formula & space group & case & functional & remark & result \\
\hline
hexagonal GaN & P6$_3$mc, hexagonal & scandium on a gallium site at an I2-type (0001) stacking fault, charge state 0 & PBEsol on r2SCAN geometries & not checked against measurements & segregation energy at the site closest to the fault plane (negative = bound) 0.096 eV; E$_{seg}$ at the most stable site near the fault, negative for binding 0.008 eV \\
cubic ZnSe & F$\bar{4}$3m, cubic & interstitial H atom at a coherent twin interface on the (111) plane, rotation twin, q = +1 & PBEsol on r2SCAN geometries & not checked against measurements & minimum segregation energy over sites in the planar fault, for the side of the polar fault on which the defect has the lower energy, negative if bound to the fault -0.017 eV; dopant segregation energy at the most favorable site near the fault, taken from the side of the polar fault with the lower dopant energy, negative values meaning segregation is favored -0.032 eV \\
cubic InP & F$\bar{4}$3m, cubic & boron on an indium site at an antiphase domain boundary lying on (110), after a lateral shift from the ideal structure, charge state 0 & PBEsol on r2SCAN geometries & not checked against measurements; the reference site may not be converged & segregation energy at the site closest to the fault plane (negative = bound) -0.200 eV \\
hexagonal Ru & P6$_3$/mmc, hexagonal & Si substituting for Ru at the (10$\bar{1}$1) coherent twin boundary & PBEsol on r2SCAN geometries & not checked against measurements & E$_{seg}$ at the tighter in-plane site of the fault, negative for binding -0.788 eV \\
cubic Si & Fd$\bar{3}$m, cubic & As_Si at the (111) intrinsic stacking fault, charge state +1 & r2SCAN (VASP) & not checked against measurements; may be wrong, to judge by measurements & segregation energy at the site closest to the fault plane (negative = bound) -0.001 eV; E$_{seg}$ at the most stable site near the fault, negative for binding -0.007 eV \\
cubic IrAl & Pm$\bar{3}$m, cubic & V_Al at the (110) APB, R = 1/2[1$\bar{1}$1], after in-plane sliding away from the ideal structure & r²SCAN & not checked against measurements; the reference site may not be converged & segregation energy at the site closest to the fault plane (negative = bound) 1.763 eV; E$_{seg}$ at the most stable site near the fault, negative for binding 0.689 eV \\
cubic SiC & F$\bar{4}$3m, cubic & aluminum at a substitutional silicon site at the extrinsic stacking fault on the (111) plane, charge state -1 & r²SCAN & not checked against measurements & dopant segregation energy at the site closest to the fault plane, taken from the side of the polar fault with the lower dopant energy, negative values meaning segregation is favored 0.051 eV; dopant segregation energy at the most favorable site near the fault, taken from the side of the polar fault with the lower dopant energy, negative values meaning segregation is favored -0.017 eV \\
hexagonal Re & P6$_3$/mmc, hexagonal & antimony on a rhenium site at an I2-type (0001) stacking fault & RPBE on r2SCAN geometries & not checked against measurements; the reference site may not be converged & segregation energy at the site closest to the fault plane (negative = bound) 0.000 eV; E$_{seg}$ at the most stable site near the fault, negative for binding -0.088 eV \\